DFT results

Formula & Symmetry & System & Method & Work function φ [eV] \\
\hline
hexagonal TiNbGaC(0001) & P$\bar{6}$m2, no. 187 & top layer Ga, then Ti & DFT-r2SCAN & 4.27 \\
PrIrP & I41md & (001) surface, ending in P over Ir & DFT-r2SCAN & 5.36 \\
NdCu4Al8 & I4/mmm, tetragonal & (110)-oriented surface, outermost layer half a layer of NdCu2, subsurface 2 Al & DFT-r2SCAN & 3.38 \\
rhombohedral BiNi$_{2}$SnO$_{6}$(10$\bar{1}$1) & R3, no. 146 & top layer O, then Ni, O and O & DFT-r2SCAN & 7.00 \\
tetragonal ScAg$_{2}$(101) & I4/mmm, no. 139 & top layer half a layer of Ag, then Sc & DFT-r2SCAN & 3.80 \\
L21 Ni$_{2}$NbGa(111) & - & top layer half a layer of Ga, then Ni & DFT-r2SCAN & 4.84 \\
hexagonal YRu$_{3}$B$_{2}$(0001) & P6/mmm, no. 191 & top layer YB$_{2}$, then 3 Ru & DFT-r2SCAN & 2.01 \\
trigonal Ba$_{5}$V$_{5}$O$_{14}$(01$\bar{1}$1) & P$\bar{3}$m1, no. 164 & top layer Ba, then Ba and O & DFT-r2SCAN & 1.98 \\